r2SCAN meta-GGA gives Ag dissolved in Mo3Al [Pm-3n, cubic] (chemical potentials bounded by the elemental phases or spontaneous vacancy formation, competing compounds not considered) (remark: this method missed its lab check; this route is in doubt) an equilibrium activation energy for diffusion by the Mo vacancy mechanism, relative to its most stable site (Mo-rich limit) of 6.66 eV and an equilibrium E_a for Mo-vacancy-assisted diffusion from the ground-state site, Al-rich of 5.38 eV.
optB86b-vdW on r2SCAN geometries gives Co dissolved in MoSi2 [I4/mmm, tetragonal] (chemical potentials bounded by the elemental phases or spontaneous vacancy formation, competing compounds not considered) (remark: the same calculation in r2SCAN missed its lab check; may not be converged with the cell's size; this route is in doubt) an equilibrium activation energy for diffusion by the Mo vacancy mechanism, relative to its most stable site (Mo-rich limit) of 9.63 eV, an equilibrium E_a for Si-vacancy-assisted diffusion from the ground-state site, Mo-rich of 2.08 eV, an equilibrium E_a for Mo-vacancy-assisted diffusion from the ground-state site, Si-rich of 7.83 eV and an equilibrium activation energy for diffusion by the Si vacancy mechanism, relative to its most stable site (Si-rich limit) of 4.41 eV.
optB86b-vdW on r2SCAN geometries predicts that Fe dissolved in Mo3Si [Pm-3n, cubic] (chemical potentials bounded by the elemental phases or spontaneous vacancy formation, competing compounds not considered) (remark: the same calculation in r2SCAN missed its lab check; this route is in doubt) has an equilibrium activation energy for diffusion by the Mo vacancy mechanism, relative to its most stable site (Mo-rich limit) of 4.71 eV and an equilibrium E_a for Mo-vacancy-assisted diffusion from the ground-state site, Si-rich of 3.75 eV.
RPBE on r2SCAN geometries gives Bi dissolved in MoP [P-6m2, hexagonal] (chemical potentials bounded by the elemental phases or spontaneous vacancy formation, competing compounds not considered) (remark: the same calculation in r2SCAN missed its lab check; this route is in doubt) an equilibrium activation energy for diffusion by the Mo vacancy mechanism, relative to its most stable site (Mo-rich limit) of 7.87 eV and an equilibrium E_a for Mo-vacancy-assisted diffusion from the ground-state site, P-rich of 4.15 eV.
PBEsol on r2SCAN geometries gives dissolved Cr in MoC [P-6m2] (rich limits set by the pure elements or spontaneous vacancies, ignoring other compounds) (remark: the same calculation in r2SCAN missed its lab check) an equilibrium activation energy for diffusion by the Mo vacancy mechanism, relative to its most stable site (Mo-rich limit) of 9.39 eV and an equilibrium E_a for Mo-vacancy-assisted diffusion from the ground-state site, C-rich of 8.94 eV.
PBEsol on r2SCAN geometries gives Ir dissolved in Mo2C [Pbcn, orthorhombic] (chemical potentials bounded by the elemental phases or spontaneous vacancy formation, competing compounds not considered) (remark: the same calculation in r2SCAN missed its lab check) an equilibrium activation energy for diffusion by the Mo vacancy mechanism, relative to its most stable site (Mo-rich limit) of 5.28 eV and an equilibrium E_a for Mo-vacancy-assisted diffusion from the ground-state site, C-rich of 4.97 eV.